V_O near the orthorhombic Hf₀.₅Zr₀.₅O₂(100)/amorphous Al₂O₃ interface, site in the amorphous Al₂O₃ film, 2.3 Å off interface 1, CN = 3 (Al) by r²SCAN (remark: one site in one model; a metastable level in HSE06; a lower structure may be missing; the same calculation in HSE06 missed its lab check) → E(+2/+1) − Ev, orthorhombic Hf₀.₅Zr₀.₅O₂ 3.68 eV